Simulation summary

- AlBNAs (Pmm2): revTPSS (remark: doubtful: it includes the strain energy of another functional's geometry) formation enthalpy -0.22 eV/atom